short-circuited W(110)/HfO₂(001)/W(110) capacitor with a polar Pca2_1 film, 8 cation planes thick, bcc W strained to fit the film, abrupt single-domain model, polarization counted from cubic fluorite, with 1/2 O removed for each outermost cation at its top interface, polarized toward the top interface, at the interface that the polarization points away from
functional: r2SCAN+rVV10
remark: not checked against measurements
film–electrode spacing, measured from the outermost cations to the first electrode plane: 2.78 Å
interface-plane rumpling on the electrode side: 0.23 Å
Bader charge per unit area of the electrode half nearer the interface: 3.06 e/nm²
average net charge on the film's outermost oxygen atoms from Bader analysis: -1.26 e
furthest extent of the film's oxygen beyond its last cation layer towards the electrode: 1.46 Å

a shorted capacitor of polar (Pca21) ZrO2 (001) between Ti-ended TiN(111) electrodes, 8 cation planes thick, rock-salt TiN strained to fit the film, abrupt single-domain model, polarization counted from cubic fluorite, with 1/2 F added for each outermost cation at its top interface, polarized toward the top interface, at the interface that the polarization points away from
functional: r2SCAN+rVV10
remark: not checked against measurements
film–electrode spacing, measured from the outermost cations to the first electrode plane: 2.79 Å
interface-plane rumpling on the electrode side: 0.15 Å
Bader charge per unit area of the electrode half nearer the interface: 5.99 e/nm²
average net charge on the film's outermost oxygen atoms from Bader analysis: -1.41 e
furthest extent of the film's oxygen beyond its last cation layer towards the electrode: 1.65 Å

short-circuited TiN(111)/Al₀.₆₇Sc₀.₃₃N(0001)/TiN(111) capacitor with a wurtzite film and Ti-terminated electrodes, 8 cation planes thick, ordered alloy with zigzag chains of the rarer cation, rock-salt TiN strained to fit the film, single domain, with Ga in place of all the outermost cations at its top interface, polarized toward the top interface, at the interface that the polarization points away from
functional: r2SCAN+rVV10
remark: not checked against measurements; the electrode is strained by up to 5.6%; an interface reacted
film–electrode spacing, measured from the outermost cations to the first electrode plane: 2.45 Å
interface-plane rumpling on the electrode side: 0.08 Å
Bader charge per unit area of the electrode half nearer the interface: 5.79 e/nm²
average net charge on the film's outermost nitrogen atoms from Bader analysis: -2.20 e
furthest extent of the film's nitrogen beyond its last cation layer towards the electrode: 0.85 Å

short-circuited Ru(0001)/Hf₀.₅Zr₀.₅O₂(111)/Ru(0001) capacitor with a polar Pca2_1 film, 6 cation planes thick, ordered alloy, hcp Ru strained to fit the film, abrupt single-domain model, polarization counted from cubic fluorite, with Ge in place of all the outermost cations at its top interface, polarized away from the top interface, at the interface that the polarization points away from
functional: r2SCAN+rVV10
remark: not checked against measurements; the film reconstructed here
film–electrode spacing, measured from the outermost cations to the first electrode plane: 2.54 Å
interface-plane rumpling on the electrode side: 0.23 Å
Bader charge per unit area of the electrode half nearer the interface: 3.25 e/nm²
average net charge on the film's outermost oxygen atoms from Bader analysis: -1.12 e
furthest extent of the film's oxygen beyond its last cation layer towards the electrode: 1.38 Å

parallel-plate capacitor of wurtzite-type Al₀.₆₇Sc₀.₃₃N(0001) with both Pt(111) plates grounded, 8 cation planes thick, ordered alloy with zigzag chains of the rarer cation, fcc Pt strained to fit the film, single domain, with 1/3 F added for each outermost cation at its top interface, polarized toward the top interface, at the interface that the polarization points away from
functional: r2SCAN+rVV10
remark: not checked against measurements
film–electrode spacing, measured from the outermost cations to the first electrode plane: 2.56 Å
interface-plane rumpling on the electrode side: 0.40 Å
Bader charge per unit area of the electrode half nearer the interface: 0.45 e/nm²
average net charge on the film's outermost nitrogen atoms from Bader analysis: -1.84 e
furthest extent of the film's nitrogen beyond its last cation layer towards the electrode: 0.49 Å

parallel-plate capacitor of wurtzite-type Al₀.₆₇Sc₀.₃₃N(0001) with both Mo(110) plates grounded, 8 cation planes thick, ordered alloy with zigzag chains of the rarer cation, bcc Mo strained to fit the film, abrupt single-domain model, with 1/3 N removed and 1/3 O added for each outermost cation at its top interface, polarized away from the top interface, at the interface that the polarization points toward
functional: r2SCAN+rVV10
remark: not checked against measurements
film–electrode spacing, measured from the outermost cations to the first electrode plane: 2.59 Å
interface-plane rumpling on the electrode side: 0.37 Å
Bader charge per unit area of the electrode half nearer the interface: -3.22 e/nm²
average net charge on the film's outermost nitrogen atoms from Bader analysis: -2.21 e
furthest extent of the film's nitrogen beyond its last cation layer towards the electrode: -0.36 Å

short-circuited TiN(111)/Hf₀.₅Zr₀.₅O₂(001)/TiN(111) capacitor with a polar Pca2_1 film and Ti-terminated electrodes, 8 cation planes thick, ordered alloy, rock-salt TiN strained to fit the film, single domain, polarization counted from cubic fluorite, with Sn in place of all the outermost cations at its top interface, polarized away from the top interface, at the interface that the polarization points away from
functional: r2SCAN+rVV10
remark: not checked against measurements; an interface reacted; the film became distorted at an interface; the film reconstructed here
film–electrode spacing, measured from the outermost cations to the first electrode plane: 2.70 Å
interface-plane rumpling on the electrode side: 0.20 Å
Bader charge per unit area of the electrode half nearer the interface: 9.53 e/nm²
average net charge on the film's outermost oxygen atoms from Bader analysis: -1.31 e
furthest extent of the film's oxygen beyond its last cation layer towards the electrode: 1.67 Å

short-circuited IrO₂(100)/Hf₀.₅Zr₀.₅O₂(001)/IrO₂(100) capacitor with a polar Pca2_1 film and O-terminated electrodes, 8 cation planes thick, ordered alloy, rutile IrO2 strained to fit the film, abrupt single-domain model, polarization counted from cubic fluorite, with 1 O removed for each outermost cation at its top interface, polarized away from the top interface, at the interface that the polarization points toward
functional: r2SCAN+rVV10
remark: not checked against measurements; an electrode reconstructed; the film reconstructed here
film–electrode spacing, measured from the outermost cations to the first electrode plane: 1.49 Å
interface-plane rumpling on the electrode side: 0.51 Å
Bader charge per unit area of the electrode half nearer the interface: -2.45 e/nm²
average net charge on the film's outermost oxygen atoms from Bader analysis: -1.15 e
furthest extent of the film's oxygen beyond its last cation layer towards the electrode: 1.22 Å